DFT results

Calculations on the Li_Ta + Ta_Li antisite pair in β-lithium orthotantalate (charge: 0) with r2SCAN meta-GGA yield an energy to exchange two nearby atoms of 1.70 eV.
Calculations on the orthorhombic MgCd2S3(100) surface (Cmc21) (top layer CdS, then MgS, from the bulk band edges) with r2SCAN meta-GGA yield an ionization energy of 6.7 eV.
With r2SCAN meta-GGA, we obtain for the wollastonite-type calcium metagermanate(01-1) surface (top layer O, then 2 O, from the bulk band edges) an electron affinity of 3.1 eV.
With r²SCAN+rVV10 with HSE06 band edges, we obtain for the Li_Cd defect in tetragonal ordered Hg0.25Cd0.75Te (P-4m2) (Wyckoff 1d, x = 0, y = 0, z = 0.5, most favourable chemical potentials for this defect) a formation energy with Fermi level in mid gap of 0.23 eV.
With r²SCAN+rVV10, we obtain for hexagonal ordered W0.875Mo0.125Se2 (P-6m2) a nearest neighbours (Mo–Se) of 2.53 Å and a nearest neighbours (W–Se) of 2.53 Å.
With r2SCAN meta-GGA, we obtain for the (110) surface of monoclinic bismuth dioxide (BiO2) (C2/c) (top layer a half layer of Bi, then O, from the bulk band edges) an ionization energy of 5.8 eV.
With r2SCAN meta-GGA, we obtain for the (021) surface of Ti4InN (Cmcm) (ending in half a plane of Ti over Ti and TiN) a work function of 3.3 eV.
With HSE06 hybrid DFT, we obtain for the orthorhombic LaYTe3(021) surface (Cmcm) (top layer a half layer of Y, then Te, from the bulk band edges) an electron affinity of 4.8 eV.
With r²SCAN+rVV10, we obtain for a random solid solution of Cu2ZnSi0.5Ge0.5Te4 (I-42m) a volume of 26 Å³/atom.
With r2SCAN meta-GGA, we obtain for the triclinic Cu2Mg7O9(12-2) surface (P-1) (top layer Cu2Mg7O9, then Cu2Mg7O9, from the bulk band edges) an electron affinity of 2.9 eV.
With r2SCAN meta-GGA, we obtain for the (0001) surface of GdZnIn (P63/mmc) (ending in ZnIn over Gd and, on the other side, ending in Gd over ZnIn) a mean surface energy of 1.07 J/m² and a mean tensile surface stress averaged over directions of 0.4 N/m.
Calculations on Bi2NiGaO6 (R3) with r2SCAN meta-GGA yield a volume of 12 Å³/atom.